When a vacancy–C defect pair (VO–CN) in sinoite (disilicon dinitride oxide) (charge +2, spin 1/2, about C1 symmetry, nucleus: Si with 1 O at 1.62 Å and 3 N at 1.71 to 1.74 Å, 4.46 Å from the atom with the most spin) is calculated with DD-PBE0 on HSE06 geometries (remark: the isotropic part lacks core polarization), the isotropic ²⁹Si hyperfine coupling a is -5.34 MHz and the axial ²⁹Si hyperfine coupling b (A∥ = a + 2b) is -0.75 MHz. We ran rev-vdW-DF2 on Cu(acac)2 adsorbed on Al-terminated θ-CuAl2(001) precovered with 5.5 CH3 per nm² (1.83 nm² cell, acac: acetylacetonate) (remark: this method missed its lab check on clean surfaces; a bond is so stretched that an adsorbate may be little more than its pieces; the layer rearranges into a higher form than its reference, and a lower one may exist; it may split as it lands) and found that its change in adsorption energy from the clean surface (positive if weaker) is 1.00 eV. We ran rev-vdW-DF2 on the reaction Ta(NH3)Cp(CO)2* → Ta(NH3)Cp(CO)* + CO* on N-terminated ε-TaN(10-11) (remark: this method missed its lab check; a bond is so stretched that an adsorbate may be little more than its pieces; a pose with a barely broken bond is lower; the barrier may be far too high, as the path may not begin at the reactant's lowest pose; an earlier saddle may be higher) and found that its activation barrier from the adsorbed reactant is 0.32 eV. We ran r2SCAN+rVV10 on the reaction Si-N + NH3 → Si-NH2 + H-N of one molecule with one Si-N bond in amorphous-phase Si₃N₄ (for the bond that gave the lowest TS in the search) (remark: barely checked against measurements; a learned potential made the glass; probably about 0.2 eV too low, to judge by coupled cluster on molecules; the attacked bond doesn't fully break) and found that its activation barrier (from the molecule's lowest state beside the bond) is 1.33 eV. When the gas-phase ion-pair formation e⁻ + SiBr(OMe)3 → Si(OMe)3⁺ + Br⁻ + e⁻ is calculated with ωB97M-V//ωB97X-D3(BJ) (remark: not checked against measurements), the thermochemical threshold energy at 0 K is 7.17 eV. When a free-standing (101) slab of tetragonal (P42/nmc) HfO₂ with 3 cation layers (Miller indices refer to a 3.6 × 3.6 × 5.2 Å cell, 4 O per 45 Å² cell on each surface replaced by 2 F each) is calculated with r2SCAN+rVV10 (remark: not checked against measurements; it may have no barrier to the lower form; only metastable), the effective coordination number in cation layer 1 (counted from the surface, mean of both faces) is 6.5 and the effective coordination number in cation layer 2 (counted from the surface, mean of both faces) is 7.2. We ran r2SCAN+rVV10 on a surface Ir atom (bonded to 9 Ir, and to C of the adsorbate; 0.1 Å above the adsorbate-free surface's top heavy atom; one of 2 alike) beside the adsorbed product of the step CoCp(CO)2 → Co(C5H5)(CO)* + CO* on adsorbate-free Ir(111) (adsorption density 0.98 nm⁻²) (remark: the product may have lower forms) and found that its shortest bond length Ir-Ir is 2.67 Å, its longest bond length Ir-Ir is 2.78 Å and its bond length Ir-C (to the adsorbate) is 2.10 Å. We ran binary-encounter-Bethe (BEB) theory on Hartree-Fock orbitals with an ωB97M-V threshold on gaseous Ga(SiH3) (name: (silyl)gallium) (remark: not checked against measurements) and found that its total electron-impact ionization cross section at 8 eV is 0.107 Å², its total electron-impact ionization cross section at 10 eV is 0.841 Å², its total electron-impact ionization cross section at 12 eV is 1.48 Å², its total electron-impact ionization cross section at 15 eV is 2.89 Å², its total electron-impact ionization cross section at 20 eV is 5.00 Å² and its total electron-impact ionization cross section at 30 eV is 7.39 Å².